| crystal | symmetry | functional | Drude plasma frequency [eV] |
|---|---|---|---|
| Sr-In compound SrIn8 | I4/mmm | r2SCAN, from the optical spectrum | 5.46 |